Computed values

Compound	Case	Method	Remark	IR intensity gain per cell, expressed as a single line of equal peak height [km/mol]
H-terminated Si(100)-(2×1) (one H per dimer atom)	gain peak (mostly the Si-H stretch of SiH bonded to three Si; the 2nd highest in wavenumber of 3 such) in the infrared difference spectrum (after less before, reacting groups only, field normal to the surface, 20 cm-1 line width) of the step Si-H* + Ir(acac)3 → Si-Ir(acac)2* + Hacac, 1.2 nm² cell	r²SCAN+rVV10	not checked against measurements; the product may have lower forms	11
α-cristobalite SiO2(101) with a single-silanol density of 4.9 nm⁻²	gain peak (mostly the O-H stretch of hydrogen-bonded OH bonded to Si) in the infrared difference spectrum (after less before, reacting groups only, field normal to the surface, 20 cm-1 line width) of the step O-H* + HfCl4 → O-HfCl3* + HCl, 1.6 nm² cell	r²SCAN+rVV10	not checked against measurements; the product may have lower forms	110
hydroxylated monoclinic HfO2(-111), with 2.3 terminal OH and 2.3 bridging OH per nm²	gain peak (mostly the antisymmetric C-H stretch of CH3 bonded to Al) in the infrared difference spectrum (after less before, reacting groups only, field normal to the surface, 20 cm-1 line width) of the step O-H* + AlMe3 → O-AlMe2* + CH4, 1.3 nm² cell	r²SCAN+rVV10	not checked against measurements; the product may have lower forms	9.1
(2×1) reconstruction of clean Ge(001)	gain peak (mostly the scissor of PH2 bonded to Ge) in the infrared difference spectrum (after less before, reacting groups only, field normal to the surface, 20 cm-1 line width) of the step PH3(g) → PH2* + H* (at the two atoms of one dimer (bare Ge and bare Ge)), 2.6 nm² cell	r²SCAN+rVV10	not checked against measurements; the product may have lower forms	1.7